Simulation summary

Calculations on cubic CeO2(111) on a cubic Ge(111) substrate with r²SCAN+rVV10 yield a shortest distance across of 1.80 Å.
Calculations on hexagonal SrPd5(10-10) on a tetragonal BaSrTi2O6(110) [perovskite (100)] substrate with r²SCAN+rVV10 yield a shortest distance across of 2.20 Å and an interface dipole of -0.94 eV.
Calculations on hexagonal MnBi(10-10) on a cubic LaP(100) substrate with r²SCAN+rVV10 yield a shortest distance across of 2.70 Å and an interface dipole of 0.92 eV.
With r²SCAN+rVV10, we obtain for I4/mcm Co2B(101) on Fm-3m CaS(100) a shortest distance across of 2.27 Å and an interface dipole of 1.25 eV.